DFT results

crystal & symmetry & case & functional & remark & result \\
\hline
hexagonal perovskite BaNiO₃ & - & Cd atom occupying a Ni lattice site (Cd_{Ni}), substitution level 1/6 & r2SCAN & - & net spin magnetic moment per cell 2 μ_B; largest local spin magnetic moment μ_spin 0.280 μ_B \\
ordered Ge₀.₅Si₂.₅N₄ & #82 & neutral interstitial N (Nᵢ), 28 atoms/cell & r2SCAN & - & net spin magnetic moment per cell 1 μ_B; largest local spin magnetic moment μ_spin 0.385 μ_B \\
Na5BrI4 & I4/mmm & S substituting for I (site 2 of 2), 1 in 12 & GAM & - & net spin magnetic moment per cell 1 μ_B; largest local spin magnetic moment μ_spin 0.495 μ_B \\
wurtz-stannite Cu₂CdSiS₄ & - & Bi atom occupying a S lattice site (Bi_{S}) (site 1 of 3), substitution level 1/16 & vdW-DF-cx+U & - & net spin magnetic moment per cell 0.950 μ_B; largest local spin magnetic moment μ_spin 0.339 μ_B \\
Li₅PS & #123 & Ge atom occupying a P lattice site (Ge_{P}), substitution level 1/8 & r2SCAN+D3(BJ)-ATM & doubtful & net spin magnetic moment per cell 0.259 μ_B; largest local spin magnetic moment μ_spin 0.065 μ_B \\
CoCuO₃ & #148 & Fe atom occupying a Co lattice site (Fe_{Co}), substitution level 1/8 & PBEsol & doubtful: the cells may be in different spin or electronic states, so their differences needn't come from the stated change & net spin magnetic moment per cell 0.997 μ_B \\
2H-GaAs & - & Ni atom occupying a Ga lattice site (Ni_{Ga}), substitution level 1/18 & PBEsol+SOC & doubtful & net spin magnetic moment per cell 0.996 μ_B; largest local spin magnetic moment μ_spin 0.467 μ_B \\
MgSiO3 post-perovskite & Cmcm & Pd substituting for Mg, 1 in 12 & r2SCAN & - & net spin magnetic moment per cell 2 μ_B; largest local spin magnetic moment μ_spin 1.282 μ_B \\
Hf3TiS5Se3 & - & neutral Se vacancy (site 1 of 3) in a sheet, 36-atom cell & PBEsol & doubtful: the moment doesn't fit the electron count, so bands are partly filled on this k-mesh & net spin magnetic moment per cell 1.491 μ_B; largest local spin magnetic moment μ_spin 0.339 μ_B \\
BaMgLa₂O₅ & #71 & neutral Ba monovacancy (V_{Ba}), 45 atoms/cell & r2SCAN & - & net spin magnetic moment per cell 2 μ_B; largest local spin magnetic moment μ_spin 0.124 μ_B \\
Cs₂LiPO₄ & #36 & Pt atom occupying a Li lattice site (Pt_{Li}), substitution level 1/4 & PBEsol & - & net spin magnetic moment per cell 1 μ_B; largest local spin magnetic moment μ_spin 0.509 μ_B \\
GeS₂O₈ & #12 & N atom occupying an O lattice site (N_{O}) (site 2 of 3), substitution level 1/24 & r2SCAN+D3(BJ) & - & net spin magnetic moment per cell 1 μ_B; largest local spin magnetic moment μ_spin 0.523 μ_B \\
Mg₃HgZn₂Te₆ & #156 & Tl atom occupying a Hg lattice site (Tl_{Hg}), substitution level 1/4 & r2SCAN+rVV10 & doubtful: the moment doesn't fit the electron count, so bands are partly filled on this k-mesh & net spin magnetic moment per cell 0.556 μ_B; largest local spin magnetic moment μ_spin 0.101 μ_B \\
Zr3SnO8 & P-43m & Ga substituting for Sn, 1 in 4 & r2SCAN+rVV10 & - & net spin magnetic moment per cell 1 μ_B; largest local spin magnetic moment μ_spin 0.086 μ_B \\
Ga₄Al₄P₇As & #1 & neutral H interstitial (Hᵢ), 32 atoms/cell & r2SCAN & doubtful & net spin magnetic moment per cell 0.333 μ_B; largest local spin magnetic moment μ_spin 0.022 μ_B \\
Cu₂B₂S₃Se & #5 & P atom occupying a S lattice site (P_{S}) (site 2 of 2), substitution level 1/12 & LDA & doubtful: the moment doesn't fit the electron count, so bands are partly filled on this k-mesh & net spin magnetic moment per cell 0.886 μ_B; largest local spin magnetic moment μ_spin 0.286 μ_B \\
La₂MoO₆ & #14 & neutral O monovacancy (V_{O}) (site 3 of 3), 36 atoms/cell & r2SCAN+rVV10 & doubtful: a label or description may not fit the structure that was computed & net spin magnetic moment per cell 2 μ_B; largest local spin magnetic moment μ_spin 0.472 μ_B \\
ZnInNO & Pmc21 & Cd substituting for In, 1 in 8 & r2SCAN & doubtful: the moment doesn't fit the electron count, so bands are partly filled on this k-mesh & net spin magnetic moment per cell 0.775 μ_B; largest local spin magnetic moment μ_spin 0.167 μ_B \\
LiSc₂RuO₆ & #14 & neutral antisite Li on the Ru sublattice (Li_{Ru}), 40 atoms/cell & r2SCAN+D3(BJ) & not the ground state & net spin magnetic moment per cell 5 μ_B; largest local spin magnetic moment μ_spin 1.178 μ_B \\
K3CrO8 & I-42m & Ba substituting for K (12-fold site), 1 in 6 & PBEsol & - & net spin magnetic moment per cell 3 μ_B; largest local spin magnetic moment μ_spin 1.358 μ_B \\
CaIrO3-type MgGeO₃ & - & Nb atom occupying a Ge lattice site (Nb_{Ge}), substitution level 1/6 & r2SCAN+rVV10 & - & net spin magnetic moment per cell 1 μ_B; largest local spin magnetic moment μ_spin 0.494 μ_B \\
ScNi₂AsO₆ & #146 & neutral Ni monovacancy (V_{Ni}) (site 2 of 2), 40 atoms/cell & r2SCAN & - & net spin magnetic moment per cell 0.001 μ_B; largest local spin magnetic moment μ_spin 1.607 μ_B \\
Al₅P₂AsSb₂ & #8 & neutral antisite P on the Al sublattice (P_{Al}) (next to 1 P and 3 Sb), 30 atoms/cell & r2SCAN & - & net spin magnetic moment per cell 0.001 μ_B; largest local spin magnetic moment μ_spin 0.000 μ_B \\
δ′-SrSiO3 & P21/c & B substituting for Si (site 1 of 2), 1 in 8 & BLYP & - & net spin magnetic moment per cell 1.004 μ_B; largest local spin magnetic moment μ_spin 0.392 μ_B \\